formula	space group	system	theory	result
Hf2S3Se	Pm	-1.5% biaxial strain in the (100) plane	CAM-B3LYP	calculated band-gap energy 3.9 eV
MgSbO2F	P21/m	+2% uniaxial strain along [001]	r²SCAN+rVV10	cell length a 4.651 Å; unit-cell parameter b 3.854 Å; unit cell dimension c 7.333 Å; mass per unit volume 4.980 g/cm³; mean NN distance 1.970 Å; shortest Mg–X distance (X in the first shell) 1.883 Å